Formula & Symmetry & Case & Theory & Remark & Result \\
\hline
Sn3CGe2 & I-4m2, No. 119 & +0.75% equibiaxial strain in (001) & PBE & - & strain perpendicular to the (001) plane -0.695 % \\
Ti3ZrO8 & Cm, No. 8 & - & PBE & doubtful & CBM effective mass 2.26 mₑ \\